DFT results

Measurements on Sn (I41/amd) find a work function of 4.38 eV (average of many determinations). DFT (LDA) predicts that the (111) fcc elemental tin surface (8.2 Å thin film) has a work function of 3.8 eV.

DFT-PBE gives the (010) Ga6TiW surface (space group C2/m) (3.8 Å thin film) a density of states within about 0.2 eV of the Fermi level of 0.732 states/eV per atom.

Experimentally, HfN (Fm-3m) has a work function of 3.7 eV. DFT-PBEsol gives a (10-10)-oriented surface of hafnium(III) nitride (HfN) (space group P63/mmc) (8.1 Å thin film) a work function of 3.8 eV.

DFT-r2SCAN gives a P_S center (next to 3 Mg and 1 Zn) in CdMg2S4Zn (space group R3m) (1 of 16 replaced) (remark: doubtful) a substitution energy of 3.5 eV.

PBE0@PBE predicts that the (010) surface of Al2GeSiO7 (space group Cm) (3.9 Å film) (remark: doubtful: the cell's symmetry or starting geometry may have kept it from a lower structure) has a calculated band gap of 3.8 eV.

TPSS gives the (100) Al2As2BSb surface (space group Imm2) (5.8 Å thin film) an electron affinity of 5.1 eV.

DFT-PBEsol gives the (11-20) MoP2Zr surface (space group P-6m2) (6.6 Å thin film) a work function of 3.9 eV.

MACE-MPA-0 (machine-learned potential) predicts that an O_i^× center in beta-lutetium disilicate (33-atom host supercell, chemical potentials taken from the elemental phases) has a formation energy of 1.5 eV.